Computed values

At the LDA level, Zn5S3Se2 (R3m) (-2.4% uniaxial strain along [1-100]) shows a hole effective mass m_h* harmonically averaged over directions of 0.340 m₀, a strain-induced change in total energy of 3.510 meV per atom and a stress along the uniaxial loading direction (positive for tension) of -2.225 GPa.